DFT results

Crystal  Space group  Case  Theory  Result
CuAl2  I4/mcm  interstitial O, θ phase structure, 96-site supercell  r2SCAN meta-GGA  shortest O-Al interatomic distance 1.92 angstrom; nearest-neighbour coordination of oxygen 4; defect relaxation volume 5.4 Å3; algebraically smallest principal value of the double-force tensor 0.9 eV; intermediate principal component of the force-dipole tensor 5.5 eV; largest eigenvalue of the elastic dipole tensor 5.5 eV
Al  Fm-3m  Cu-O pair (Cu on Al's site and interstitial O), 108-site supercell, 3.33 Å apart, sharing 2 host neighbours, O beside 4 Al  r2SCAN meta-GGA  shortest O-Al interatomic distance 1.87 angstrom